Compound, Space group, Functional, Computed lowest direct bandgap [eV], Computed band gap including spin-orbit coupling [eV]
GdI2, No. 160, HSE, 1.40, 0.66
Cs2GeO2S, No. 12, HSE, 4.37, 4.37
BiK2NaO4, No. 82, r²SCAN, 2.18, 2.20
C24H34N2O2Si2, No. 2, HSE, 5.07, 5.07